DFT results

bare Cu(111) versus methylated amorphous SiO2 (a model of SiOCH), with 2.8 Si-CH3 and 1.4 OH per nm², initial uptake of RuO4 after the inhibitor aniline (100 Pa; a layer with a one-molecule gap in each cell wherever it stays), 10 Pa precursor partial pressure by transition-state theory on optB88-vdW//r²SCAN+rVV10 (no better than guessing on published processes) (remark: r2SCAN+rVV10 missed its lab check on sticking probabilities; first steps on ideal surfaces, not a film's selectivity; one patch of a glass that a learned potential made; the slab may have a lower form; this approach missed its lab check on selectivity; uptake on Cu(111) is rough; uptake on SiOCH is rough) => orders of magnitude by which uptake on Cu(111) is faster than on SiOCH at 150 °C 12.0, orders of magnitude by which uptake on Cu(111) is faster than on SiOCH at 250 °C 10.5, orders of magnitude by which uptake on Cu(111) is faster than on SiOCH at 350 °C 9.5